First-principles data

α-quartz GeO₂ [P3₁21], S-on-O substitution, net spin 1 μB at charge +1 and 0 μB at charge 0 by DD-r2SCAN + one-dimensional multiphonon theory with HSE06 coupling (remark: the same atoms are lower as another defect; such values missed their lab check badly, and real capture can be far faster) => σp (direct multiphonon, 300 K, q = 0) 4.3e-23 cm²
missing O atom near the interface of amorphous ZrO₂ with amorphous SiO₂, 0.6 Å into the amorphous ZrO2 from interface 2, at a site bonded to 1 Si + 2 Zr by HSE06 (remark: one site in one model; one charge is only metastable; the defect moves or rebonds away from this site; a nearby site is lower; a lower state of another sort isn't counted; a lower structure may be missing; this method missed its lab check) => defect level (+2/+1) above EV of a-ZrO₂ 6.16 eV, (+2/+1) charge transition level below the CBM of amorphous ZrO₂ -1.10 eV, defect level (+2/+1) above EV of a-SiO₂ 6.63 eV, (+2/+1) charge transition level below the CBM of amorphous SiO₂ 0.84 eV
reaction CH3* → CH2* + H* on Si-terminated PtSi(011) (axes b < a < c) precovered with 3.8 CH3 per nm², 1.58 nm² cell by rev-vdW-DF2 => length of the breaking C-H bond in the transition state 1.77 Å, rigid-slab imaginary frequency at the first-order saddle point, given as a positive number 686 1/cm, net Bader charge of the adsorbate at the transition state -0.69 e, ZPE difference between transition state and initial state -0.12 eV
amorphous In-Ga-Zn oxide (In:Ga:Zn = 1:2:1), Ga atom (with a share of the trapped electrons; neighbours O at 1.95, 2.01 and 2.14 Å; nearest metal Zn at 2.51 Å; 1.68 Å from the defect) at an O vacancy (charge 0; the missing O was bonded to 1 In, 1 Ga and 1 Zn; nearest metals Ga at 1.7 Å, Zn at 1.7 Å, In at 2.9 Å, Ga at 3.1 Å and Ga at 3.2 Å) by r2SCAN ΔSCF (remark: not checked against measurements; a learned potential made the glass; includes a lasting rearrangement of the glass) => Ga 2p binding energy relative to the average for gallium in the defect-free film -0.08 eV
rutile SnO₂, Ag-on-Sn substitution, charge -1, spin 1, about D2h symmetry, nucleus: Ag with 6 O at 2.12 to 2.14 Å, part of the defect and with the most spin by HSE06 (remark: transition-metal guests' couplings missed their lab check; the orbital term is left out, and may be large) => anisotropic ¹⁰⁷Ag hyperfine constant b (A∥ = a + 2b) 2.97 MHz
c-BN, interstitial Si (Siᵢ) diffusion, path: the lowest for long-range travel, charge +2 by r2SCAN (remark: a rival form or path lies close; not checked against measurements) => minimum eigenvalue of ΔPij = Pij(saddle) − ⟨Pij(ground state)⟩, averaged over orientations, P being the elastic dipole tensor (positive for expansion) -17.0 eV, intermediate principal value of the saddle-point elastic dipole tensor relative to the orientation-averaged ground state (positive = expansive) -12.1 eV, ΔP_max, largest principal elastic dipole of the transition state after subtracting the orientation-averaged ground-state dipole (positive for dilatation of the crystal) 17.4 eV
amorphous CaMgSi2O6, reaction Si-O + HF → Si-F + H-O of one molecule with one Si-O bond, at one 1.67 Å bond picked as typical, with the attacked Si bonded to 4 O, and the leaving O to 2 Si and 1 Ca at angles of 88° and 111° to the bond, at the transition state by r2SCAN+rVV10 (remark: a learned potential made the glass; other bonds change too) => Bader charge on the attacked Si atom 3.20 e, Bader charge on the leaving O atom -1.53 e, Bader charge of the molecule-derived F -0.86 e, net Bader charge on the transferring H 0.67 e
β-Ga₂O₃, P-on-O substitution, on the O site with 3 Ga neighbours at a mean 1.91 Å, net spin 1 μB at charge 0 and 0 μB at charge -1 by DD-r2SCAN (remark: one charge is never the lowest (negative U)) => (0/−) acceptor level above the valence band 3.58 eV, (0/−) acceptor level below the conduction band 1.96 eV
bixbyite Y₂O₃, Ge-on-Y substitution next to a missing O atom, charge 0, spin 1/2, on the Y site with 6 O at a mean 2.28 Å, about C1 symmetry, nucleus: Y with 5 O at 2.17 to 2.31 Å, 3.71 Å from the atom with the most spin by r2SCAN on HSE06 geometries (remark: this charge is never the stable one) => ∫(ρ↑ − ρ↓) dV over the atom's Voronoi cell 0.090 electrons
non-crystalline In-Zn oxide of metal composition In:Zn = 1:5, H atom (neighbours Zn at 1.69 Å (which has 3 O), Zn at 1.76 Å (4 O); nearest O at 2.41 and 2.55 Å) at an O vacancy with one H 2.7 Å away (charge 0; as H on metal; the missing O was bonded to 1 In and 2 Zn; the metals nearest to the vacant site are In at 1.7 Å, Zn at 2.2 Å, Zn at 2.5 Å, Zn at 2.6 Å and Zn at 3.1 Å) by r2SCAN (remark: not checked against measurements; a learned potential made the glass; this form is never the stable one in HSE06) => isotropic hyperfine coupling a_iso(¹H) 78.2 MHz, smallest-magnitude eigenvalue of the ¹H hyperfine matrix 76.7 MHz, intermediate-magnitude principal value of the ¹H hyperfine tensor 77.0 MHz, largest-magnitude principal value of the ¹H hyperfine tensor 80.7 MHz
low-cristobalite SiO₂(101) (single-silanol coverage: 4.9 nm⁻²), gain peak (mostly the O-H stretch of weakly hydrogen-bonded OH bonded to Si) in the infrared difference spectrum (after less before, reacting groups only, field normal to the surface, 20 cm-1 line width) of the step O-H* + Ir(MeCp)(chd) → O-Ir(chd)* + MeCpH (chd = 1,3-cyclohexadiene), 1.6 nm² cell by r2SCAN+rVV10 (remark: such values missed their lab check in r2SCAN+rVV10; the product may have lower forms) => ω_harm 3793 1/cm
the reaction MoOF4* → MoOF3* + F* on Mo(110) precovered with 7.1 CH3 per nm², 1.12 nm² cell by rev-vdW-DF2 (remark: this method missed its lab check on clean surfaces' barriers; the layer rearranges into a higher form than its reference, and a lower one may exist; the barrier may be too high, as the path starts above the reactants' lowest state) => activation energy from the adsorbed reactant 0.44 eV